Simulation summary

| crystal | space group | case | functional | substitution energy E_sub [eV] |
|---|---|---|---|---|
| brownmillerite-type C2A | - | zinc-on-aluminum substitution (Zn(Al)) (6-fold site), 1 in 8 | r2SCAN | 6.06 |
| Rb2AcLaS4 | P2/m | As substituting for S (next to 2 Ac, 1 La and 3 Rb), 1 in 16 | r2SCAN | 3.36 |